First-principles data

HSE predicts that a P–Be defect pair (P_N–Be_Ga) in hexagonal gallium(III) nitride (charge 0, spin 1/2, about Cs symmetry, nucleus: Ga with 3 N at 1.92 to 1.93 Å and 1 P at 2.25 Å, 2.25 Å from the atom with the most spin) (remark: the isotropic part lacks core polarization) has an A_iso(⁶⁹Ga) of -41.7 MHz and a ⁶⁹Ga anisotropic hyperfine parameter b (A∥ = a + 2b) of 4.24 MHz.